formula, space group, system, functional, remark, result
palladium niobium selenide PdNb2Se6, #12, "-1.5% biaxial strain in the (100) plane, other dimensions held", HSE06+D3(BJ), -, electronic density of states near the Fermi level (within about 0.2 eV) 0.119 states/eV per atom
sodium copper cadmium sulfide NaCuCdS2, #156, -, DFT (PBEsol), -, atomic volume 19.6 Å^3/atom
NiAgCu6 intermetallic, #10, -, HSE06 hybrid DFT, -, atomic volume 12.5 Å^3/atom
magnesium tin cadmium sulfide Mg2SnCdS4, #12, -, DFT (PBEsol), -, mass density 4.308 g/cc; mean nearest-neighbor separation 2.640 Å; unit cell dimension a 12.77 Å; b-axis length 3.806 Å; unit-cell parameter c 6.569 Å; lattice parameter β (conventional cell) 99.86 deg
Ag2InF5, Cmcm, +1% biaxial strain in the (010) plane, DFT (PBEsol), -, calculated lowest direct band-gap energy E_dir 1.091 eV
silver manganese titanium selenide Ag2Mn2TiSe6, #162, -, MACE-MPA-0 (machine-learned potential), -, polycrystalline shear modulus in the Voigt-Reuss-Hill approximation 8.01 GPa; E_Hill 22.88 GPa; single-crystal elastic constant C11 75.54 GPa; single-crystal elastic constant C12 46.77 GPa; single-crystal elastic constant C13 46.17 GPa; single-crystal elastic constant C33 56.28 GPa
Co2Ni3Pt3Al4 intermetallic, #6, at 10 GPa, v2-sregTM, -, calculated energy band gap 0.00 eV
Cs2CuIrBr6, Fm-3m, -, DFT (PBEsol), -, E_form -0.97 eV atom⁻¹
Fe2Pd5 intermetallic, #71, -, EAM (force field), without LO-TO splitting, maximum zone-center phonon frequency (no LO-TO splitting) 229 cm⁻¹
potassium nickel gallium fluoride KNiGaF6, #149, spins parallel, DFT (PBEsol), -, atomic volume 14.9 Å^3/atom
rhenium cobalt germanide ReCoGe, #189, -, DFT (PBEsol), -, lowest optical phonon frequency at Γ (imaginary shown as negative) 90.13 cm⁻¹
Co3Cu2Ni intermetallic, #12, -, SevenNet-0 (machine-learned potential), -, B0 182 GPa
Pd2AuSn intermetallic, #47, -, PET-MAD-S 1.6 (machine-learned potential), -, B0 124 GPa
Sc6HfGeN, #216, -, PET-OMat-S (machine-learned potential), -, lowest optical phonon frequency at Γ (imaginary shown as negative) 58.61 cm⁻¹
Nb7Co intermetallic, #200, -, optB88-vdW, -, calculated energy band gap 0.00 eV
rubidium indium bismuth hydride RbInBiH, #156, -, r²SCAN+rVV10, -, calculated lowest direct band-gap energy E_dir 0.283 eV
cobalt zirconium nitride CoZr4N5, #87, no spin, OFR2, -, electronic density of states near the Fermi level (within about 0.4 eV) 0.589 states/eV per atom
Pb2HgSe2Te, Cm, -, r2SCAN meta-GGA, -, Debye temperature from elastic wave velocities 143.3 K
iron aluminum selenide Fe2AlSe2, #139, -, DFT (PBEsol), -, "mass density 5.767 g/cc; mean nearest-neighbor separation 2.575 Å; unit cell dimension a 3.512 Å; unit-cell parameter c 13.85 Å; ⟨dNN⟩ (Al site, 12-fold coordination) 3.191 Å"
lutetium scandium antimonide Lu3ScSb4, #221, -, rMS-RPBEl, doubtful, extinction coefficient k at 589 nm 2.129
potassium indium chloride KInCl3, #146, -, WC, -, mh* (harmonic average over directions) 1.366 mₑ
magnesium tin selenide Mg2SnSe4, #121, -, DFT (PBEsol), -, atomic volume 28.2 Å^3/atom
Cd2Hg3S2Se3, #8, -, r2SCAN meta-GGA, doubtful: the gap is so narrow that the bands may be crossed or inverted, calculated energy band gap 0.10 eV
Sn3GeS4Se4, P2/m, -, GW (G0W0 from r²SCAN), -, calculated energy band gap 1.38 eV